First-principles data

1. In2GaAs3 (space group C2/m, monoclinic), -1% (001) biaxial strain: HSE06 calculated band gap 0.00 eV
2. PdSe (space group R-3m), on the lattice of PtSe: HSE06 calculated band gap 0.00 eV [experimental value: PdSe (B34, P42/m): band gap 0.2 eV (polycrystal, thermal gap, n-type)]